Computed values

1. ZnSc2O [R-3m]: LDA minimum optical phonon frequency ω_min at the Γ point (imaginary modes negative) 134.1 cm^-1
2. PdPtZnTe6 [P312]: MACE-MPA-0 (machine-learned potential) minimum optical phonon frequency ω_min at the Γ point (imaginary modes negative) 34.02 cm^-1
3. TiFeIr6 [P-6m2]: PBEsol (remark: not the ground state) minimum optical phonon frequency ω_min at the Γ point (imaginary modes negative) 86.06 cm^-1
4. Pb2MgSn3S6 [C2/m]: PET-MAD-S 1.6 (machine-learned potential) minimum optical phonon frequency ω_min at the Γ point (imaginary modes negative) -69.69 cm^-1